At the DFT (LDA) level, W2S3Se in P3m1 (remark: doubtful: it includes the strain energy of another functional's geometry) shows a formation energy of -1.01 eV atom⁻¹. At the hybrid DFT (HSE06) level, ordered Zn0.75Cd0.25As2 in P-3m1 shows a formation energy of 0.12 eV atom⁻¹. According to MS-PBEl, LaPtSb (lanthanum platinum antimonide) in I41md has a formation energy of -1.23 eV atom⁻¹. At the DFT (r2SCAN) level, MgCdZn2Te3S in Cm shows a formation energy of -0.75 eV atom⁻¹. According to DFT (LDA), ordered In0.625Al0.375P in Cm (remark: doubtful: it includes the strain energy of another functional's geometry) has a formation energy of -0.35 eV atom⁻¹. At the PET-OMAD-S (machine-learned potential) level, ZrTi4MoN6 (zirconium titanium molybdenum nitride) in P3m1 shows a formation energy of -1.66 eV atom⁻¹. At the DFT (PBEsol) level, NaGaS2 (sodium gallium sulfide) in I-42d shows a formation energy of -0.97 eV atom⁻¹. According to DFT (PBEsol), K2SnWO6 in Fm-3m has a formation energy of -2.06 eV atom⁻¹. At the DFT (r2SCAN) level, Zn2Sn2As3Sb in C2 shows a formation energy of -0.21 eV atom⁻¹. At the DFT (PBEsol) level, intermetallic ScRhAg2 in I4/mmm shows a formation energy of -0.41 eV atom⁻¹. According to PET-OMAD-S+D3(BJ) (machine-learned potential), Cs2MgZnAg2Se4 in C222 has a formation energy of -0.80 eV atom⁻¹. At the DFT (PBEsol) level, Ba9Te2Se in C2/m shows a formation energy of -0.83 eV atom⁻¹.